Simulation summary

HSE06+D3 gives O1-NiO₂ (remark: without LO-TO splitting) a highest zone-center phonon of 711 cm-1. PET-OMat-S (machine-learned potential) gives ZnPtAgSc (space group F4̄3m, cubic) (remark: without LO-TO splitting) a highest zone-center phonon of 222 cm-1. HSE06 predicts that AlLaSeS (space group Pm, monoclinic) (+0.8% biaxial strain in the (001) plane) (remark: without LO-TO splitting) has a highest zone-center phonon of 329 cm-1. HSE06 gives In3AlAs3Sb (space group Pmm2) (remark: without LO-TO splitting) a highest zone-center phonon of 339 cm-1. r²SCAN gives ZrCaN₂ (space group R3̄m, rhombohedral) (at 1.5 GPa) (remark: without LO-TO splitting) a highest zone-center phonon of 621 cm-1. LDA predicts that CoGe2 (space group Fm-3m) (remark: without LO-TO splitting) has a highest zone-center phonon of 223 cm-1. PET-MAD-S 1.6 (machine-learned potential) gives CuSc₃Y₃Si₂ (space group P6̄2m, hexagonal) (remark: without LO-TO splitting) a highest zone-center phonon of 272 cm-1. PBEsol gives Fe₂CrCSn (space group P4/mmm, tetragonal) (+1.5% uniaxial strain along [001]) (remark: without LO-TO splitting) a highest zone-center phonon of 619 cm-1. r2SCAN+D3(BJ) predicts that Sn₂HfS₆ (space group P3̄1m, trigonal) (remark: without LO-TO splitting) has a highest zone-center phonon of 332 cm-1. PBEsol predicts that RuYLa₂Ca (space group P4/mmm, tetragonal) (remark: without LO-TO splitting) has a highest zone-center phonon of 179 cm-1. PBEsol predicts that Al₂La₂TeSe₃ (space group Pm, monoclinic) (remark: without LO-TO splitting) has a highest zone-center phonon of 311 cm-1. HSE06 gives GaKGeS₄ (space group I4̄, tetragonal) (on the lattice of KGaSnS4) (remark: without LO-TO splitting) a highest zone-center phonon of 376 cm-1. LDA gives NbCo₂Si₂ (space group I4/mmm, tetragonal) (remark: without LO-TO splitting) a highest zone-center phonon of 581 cm-1. EAM (force field) gives Au₄Pt (space group I4/m, tetragonal) (-1.5% biaxial strain in the (100) plane) (remark: without LO-TO splitting) a highest zone-center phonon of 140 cm-1. vdW-DF2 gives Pt₃Se₈ (space group R3̄, rhombohedral) (remark: without LO-TO splitting) a highest zone-center phonon of 179 cm-1. rVV10 gives InGa3Te3Se (space group P3m1) (+1.5% biaxial strain in the (0001) plane, other dimensions held) (remark: without LO-TO splitting) a highest zone-center phonon of 259 cm-1. r²SCAN gives WScO₄ (space group Cmmm, orthorhombic) (on the lattice of DyWO4) (remark: without LO-TO splitting) a highest zone-center phonon of 681 cm-1. PBEsol gives Zn₅MgTe₆ (space group P3m1, trigonal) (remark: without LO-TO splitting) a highest zone-center phonon of 288 cm-1. r2SCAN+D3(BJ)-ATM predicts that Bi₂Ca₄O (space group I4/mmm, tetragonal) (remark: without LO-TO splitting) has a highest zone-center phonon of 328 cm-1. MACE-MPA-0 (machine-learned potential) gives Co₃Ta (space group I4/mmm, tetragonal) (remark: without LO-TO splitting) a highest zone-center phonon of 193 cm-1. PET-OMat-S (machine-learned potential) gives Fe₂Mn (space group Cmcm, orthorhombic) (+1.2% biaxial strain in the (100) plane) (remark: without LO-TO splitting) a highest zone-center phonon of 267 cm-1. PET-MAD-S 1.6+D3(BJ) (machine-learned potential) predicts that CaBaH₂O₂At₂ (space group Cm, monoclinic) (remark: without LO-TO splitting) has a highest zone-center phonon of 3732 cm-1. WC predicts that InAlK₂Te₄ (space group I4̄2m, tetragonal) (remark: without LO-TO splitting) has a highest zone-center phonon of 297 cm-1. PBEsol gives tetragonal YOF (space group P4/nmm, tetragonal) (+3% shear strain between [110] and [001]) (remark: without LO-TO splitting) a highest zone-center phonon of 541 cm-1.